With GW (G0W0@HSE06), we obtain for ZnGa2SiN4 (I-42m) (on the lattice of ZnGa2GeN4) a calculated VBM–CBM gap of 4.07 eV.
Calculations on intermetallic NbIn (P2_1/m) with BLYP yield a density of electronic states g(E) within roughly 0.2 eV on either side of the Fermi level of 0.434 states/eV per atom and a ⟨vF⟩ of 3.839 10⁵ m/s.
Calculations on Rb2HOBr (P2_1/m) (-1% uniaxial strain along [001]) with PET-MAD-S 1.6+D3(BJ) (machine-learned potential) yield an average volume per atom of 25.4 Å³ per atom.
Calculations on YLu5WO12 (yttrium lutetium tungsten oxide) (P1) with r2SCAN yield a calculated VBM–CBM gap of 3.10 eV.
Calculations on LiCl (lithium chloride) (P6_3/mmc) with PBEsol yield an average electronic part of the relative permittivity of 2.645, a zero-frequency electronic refractive index (directional average) of 1.626 and an extraordinary minus ordinary refractive index of 0.060. As measured, LiCl (NaCl type, Fm-3m) has a refractive index of 1.662 (at 589 nm, 291 K). As measured, LiCl (phase not stated) has an electronic permittivity of 2.78 (4 K).
Calculations on BN (P-6m2) with r²SCAN+rVV10 (remark: doubtful) yield a c of 6.508 Å. In the lab, it shows a = 2.504, c = 6.661 Å (α, hexagonal).
With rVV10, we obtain for CuFeSe2 (copper iron selenide) (P-4m2) (remark: not the ground state; without LO-TO splitting) an ω_max(Γ) of 248 cm⁻¹.
Calculations on Mg2Be3STe4 (R3m) with r²SCAN+SOC yield a conduction-band effective mass of 0.32 m_e.